compound, symmetry, system, theory, remark, result
alpha-cristobalite SiO2 (101) surface carrying 4.9 × 10¹⁴ single silanols/cm², -, "band of the O-H stretch of weakly hydrogen-bonded OH bonded to Si (the higher in wavenumber of 2 such; 2 modes per cell) at the reacting site after the step O-H* + HfCp2Me2 → O-Hf(C5H5)2Me* + CH4, 1.6 nm² surface cell", rev-vdW-DF2, the product may have lower forms, average length of the bonds undergoing the stretching vibration 0.978 Å
decomposition of the NO adsorbate to N and O adatoms on mixed Si/Ti-terminated Ti5Si3(0001), -, -, rev-vdW-DF2, this method missed its lab check; the program warned about an electronic state, "forward barrier Ea,fwd, referenced to the adsorbed reactant 0.21 eV"
SiH(CH3)3 adsorbed on Mo(110) precovered with 2.9 (CH3)3CN per nm², -, 1.75 nm² cell, optB88-vdW//rev-vdW-DF2, the same calculation in rev-vdW-DF2 missed its lab check on clean surfaces, binding energy to the surface (negative if bound) -0.54 eV
reaction TaCp2* → Ta(cyclo[CCHCHCHCH])(Cp)* + H* on N-terminated ε-TaN(10-11), -, -, RPBE//rev-vdW-DF2, "this method puts whole depositions too far uphill; an adsorbate's ring lies on the surface, and has nearly left its metal", ΔEr (each adsorbed species calculated separately) -1.03 eV
"bare tetragonal SrTiO3(001), TiO2-ended", -, "ordered monolayer of the carboxylic acid C19H38O2 (R-COOH → RCOO* + H*, R = octadecyl, H* on a surface anion), molecular coverage 3.3 nm⁻², 1 per periodic cell", rev-vdW-DF2, this kind of calculation missed its lab check, "film thickness from the topmost atom of the uncoated substrate to the topmost atom of the monolayer, ignoring hydrogen 15.8 Å"
"MoO2Cl2 adsorbed on germanium (100)-(2×1) with one SH and one H on every dimer, the SH groups lined up on the same side of the row", -, "coverage 0.78 × 10¹⁴ cm⁻², molecular state", r2SCAN+rVV10, not checked against measurements, ΔE_ads (negative means binding) -0.66 eV
tin silicate model compound SiF3-OSn(OH)3 undergoing neutral Si–O hydrolysis in aqueous medium, -, associative reaction in pure water with 3 more waters included explicitly, r2SCAN-D4/SMD//B3LYP-D4, "this method missed its lab check; the change with temperature is unreliable; the metal has fewer neighbors than in many solids, so may react far more easily than its film; the metal may hold too few waters; forms with a further bridge, which can be much lower, were left out", log10 of the per-bond transition state theory rate in s⁻¹ at 80 °C in pure H2O 7.6; log10 of the per-bond transition state theory rate in s⁻¹ at 160 °C in pure H2O 8.2
cubic yttrium sesquioxide, "Ia-3, #206", "vanadium substitutional on yttrium, at the Y site with 6 O neighbors (average distance 2.28 Å), spin moment 0 μB in the +2 charge state and 1 μB in the +1 charge state", r2SCAN, -, total mass-weighted distortion ΔQ (+2/+1) 2.71 amu^½ Å; maximum ionic displacement between the +2 and +1 charge states 0.15 Å
amorphous InGaZnO_x (In/Ga/Zn molar ratio 5/1/6), -, "Zn atom (bonded to 4 O at 1.88 to 2.03 Å), quenched structure 7, no defects", r2SCAN, "such values missed their lab check; a learned potential made the glass; the sign means little, as η is near 1", ⁶⁷Zn quadrupole coupling constant (C_Q) 13.9 MHz; asymmetry ηQ of the quadrupole coupling tensor 0.98
diamond cubic elemental silicon, "Fd-3m, #227", "complex formed by substitutional gold and substitutional antimony, charge +1, spin 1/2, about Cs symmetry, nucleus: Si with 4 Si at 2.35 to 2.37 Å, 7.81 Å from the atom with the most spin, mean of 2 alike", r2SCAN on HSE06 geometries, the ground state is unsure; the isotropic part lacks core polarization, Fermi-contact hyperfine coupling a for silicon-29 -11.6 MHz; anisotropic part b of the silicon-29 hyperfine interaction (where A∥ = a + 2b) -2.31 MHz
the reaction Si3H8* → SiH3SiHSiH3* + H* on Si-terminated IrSi(011) (axes b < a < c) precovered with 8.9 Cl per nm², -, 1.57 nm² cell, rev-vdW-DF2, -, "TS Si···H distance (bond cleavage) 1.65 Å; magnitude of the imaginary vibrational wavenumber at the saddle point, slab kept rigid 64 1/cm; q_ads(TS), net Bader charge 0.16 e; E_ZPE(TS) − E_ZPE(IS) 0.00 eV"
gas-phase proton-transfer reaction Pt(CH3)2(CO)2 + HCOOH → Pt(HCOO)(CH3)(CO)2 + CH4, -, -, ωB97M-V//ωB97X-D3(BJ), -, Eckart tunnelling correction κ for the highest-energy TS at 100 °C 1.4; Eckart tunnelling correction κ for the highest-energy TS at 200 °C 1.2; Eckart tunnelling correction κ for the highest-energy TS at 300 °C 1.1; Eckart tunnelling correction κ for the highest-energy TS at 400 °C 1.1
zircon-type hafnium(IV) silicate, -, "titanium substitutional on hafnium, charge -1, spin 1/2, about D2d symmetry, nucleus: O with 1 Si at 1.62 Å and 2 Hf at 2.12 to 2.25 Å, 4.05 Å from the atom with the most spin, mean of 8 alike", r2SCAN on HSE06 geometries, -, net unpaired spin inside the atomic Voronoi polyhedron 0.000 electrons
"MgZnO2:In (space group Pmc2₁) with In substituting 6.25% of Zn, [In_Zn] = 1.3×10²¹ cm⁻³", -, "neutral dopants arranged periodically in an ordered alloy, fixed undoped r2SCAN cell, without spin-orbit interaction", r2SCAN, not checked against measurements, ratio of free-electron concentration to dopant concentration 1
clean α-Al2O3(0001) surface, -, "C atom (bonded to O and S, and to O of the surface) of intact adsorbed COS, surface coverage 0.73 nm⁻²", r2SCAN on r2SCAN+rVV10 geometries, -, Bader effective charge of carbon in the ground state 1.31 e
interstitial H in non-crystalline In-Si oxide of metal ratio In:Si = 14:1, -, "charge +1, hydroxyl O bonded to In at 2.24, 2.27 and 2.37 Å, next O at 2.07 Å from H", r2SCAN, a learned potential made the glass; this method's wavenumbers just missed their lab check, harmonic O-H stretching frequency 3600 1/cm; d(O–H) 0.973 Å; Bader charge of H 0.58 e